Computed values

Compound  Space group  Case  Method  Remark  ΔE relative to Amm2 [meV/atom]
O6 Sn1 Sr2 Zr1  I4/m  -  GGA-PBEsol  doubtful: it includes the strain energy of another functional's geometry  -46.17
La1 Na1 O6 Zr2  Cm  -  MACE-MPA-0+D3(BJ) (machine-learned potential)  -  -0.13
tetragonal BaTiO₃  -  -  GGA-PBEsol  -  0.70
ordered PbZr₀.₅Ti₀.₅O₃  P4mm  -  LDA  doubtful: it includes the strain energy of another functional's geometry  -10.93
ordered Ba₀.₅Sr₀.₅ZrO₃  Cmmm  -  GGA-PBE  -  0.06
O3 Pb1 Zr1  Pnma  -  MACE-MPA-0+D3(BJ) (machine-learned potential)  -  -9.99
BaCaZr2O6  Imm2  -  r2SCAN+rVV10  doubtful: it includes the strain energy of another functional's geometry  -36.15
ordered PbS₀.₅Se₀.₅  R3̄m  -  optB88-vdW  -  -47.91
Pb2HfTiO6  R3m  -  LDA  doubtful: it includes the strain energy of another functional's geometry  -5.47
KNbO3  Amm2  started as Pm  revPBE  -  0.14
K1 O6 Sn2 Y1  Amm2  space group Cm before optimization  SCAN  -  0.00
O3 Sr1 Zr1  R3m  -  rigid-ion Morse (force field)  -  0.00
ordered KTa₀.₅Nb₀.₅O₃  P4/mmm  -  LDA  doubtful: it includes the strain energy of another functional's geometry  -1.71
Co1 Fe1  R3̄m  -  MACE-MPA-0 (machine-learned potential)  -  59.25
cubic CsNbO₃  -  -  GGA-PBEsol  doubtful: it includes the strain energy of another functional's geometry  88.20
Sr2ZrHfO6  Amm2  started as Cm  r²SCAN  doubtful: it includes the strain energy of another functional's geometry  -0.01